| compound | case | functional | remark | initial-state O 1s binding-energy shift caused by the defect (one atom 2.5 Å from the defect's centre, the higher in value of 2 sorts there) [eV] | initial-state O 1s binding-energy shift caused by the defect (one atom 2.8 Å from the defect's centre) [eV] | initial-state Si 2p binding-energy shift caused by the defect (one atom 3.4 Å from the defect's centre) [eV] | initial-state O 1s binding-energy shift caused by the defect (one atom 3.4 Å from the defect's centre) [eV] | initial-state O 1s binding-energy shift caused by the defect (one atom 3.7 Å from the defect's centre) [eV] | initial-state Si 2p binding-energy shift caused by the defect (mean over 2 atoms 3.8 Å from the defect's centre, the lower in value of 2 sorts there) [eV] |
|---|---|---|---|---|---|---|---|---|---|
| SiO2/Si(111) interface | O vacancy (charge 0; 2.5 Å into the amorphous SiO2 from the interface; nearest its centre are Si at 1.2 Å, Si at 1.5 Å and O at 1.9 Å) in a stack | PBEsol on HSE06 geometries | atoms' shifts narrowly missed their lab check; one small model of the interface | 0.08 | -0.03 | 0.03 | 0.07 | 0.04 | -0.02 |